DFT results

When La₂AsSe (No. 141) is calculated with r2SCAN+rVV10, the g(EF) is 0.38 per eV per atom.
We ran r2SCAN+rVV10 on La₄N₂Se₃ (No. 12) and found that its B/G ratio is 1.94, its longitudinal sound velocity is 3.80 km s⁻¹, its transverse sound velocity is 2.10 km s⁻¹, its average acoustic velocity is 2.34 km s⁻¹, its Debye characteristic temperature is 237 K and its amorphous limit of the lattice thermal conductivity is 0.52 W/mK.
We ran r2SCAN+rVV10 on Ba₂PdBi₃ (No. 25) and found that its mean Bader atomic volume of barium is 29.9 Å³, its mean Bader atomic volume of palladium is 29.4 Å³ and its mean Bader atomic volume of bismuth is 40.5 Å³.
When Cs3Ag2I7 (I4/mmm) is calculated with r2SCAN+rVV10, the ħω_p (intraband, unscreened) is 2.15 eV, the lowest unscreened intraband plasma energy over electric-field directions is 0.31 eV, the lowest plasmon energy is 11.19 eV, the solar absorptance of an opaque sample is 75 %, the daylight transmittance of a 10 nm film is 92 % and the spectral width of the hyperbolic regime is 0.50 eV.
We ran r2SCAN on Cr₃FeAl₂ (No. 99) and found that its Weiss temperature is -2120 K.
When LaNiP₂ (No. 119) is calculated with r2SCAN, the average interband ε₂ between 800 and 2500 nm is 19.
We ran r2SCAN on BaLaSn3 (Cmcm) and found that its mean Bader atomic volume of barium is 30.5 Å³, its mean Bader atomic volume of lanthanum is 27.1 Å³ and its mean Bader atomic volume of tin is 38.8 Å³.
We ran r2SCAN on YZrZn10 (Pmmm) and found that its λ at the reflectance dip is 420 nm and its reflectivity at the dip is 51 %.
When Ba₂EuPaO₆ (No. 14) is calculated with r2SCAN, the magnetisation μ0M is 0.41 T.
When Pd₅Si (No. 12) is calculated with r2SCAN, the mean Bader atomic volume of palladium is 15.4 Å³ and the mean Bader atomic volume of silicon is 10.3 Å³.
We ran r2SCAN+rVV10 on KNa₃Cl₄ (No. 65) and found that its formation energy from the elements is -2.2 eV per atom.
When the 189Os Mössbauer spectrum of OsBr₆F₂ (No. 14) is calculated with r2SCAN+rVV10, the Os Mössbauer isomer shift with respect to the ¹⁸⁹Ir source is 0.76 mm/s.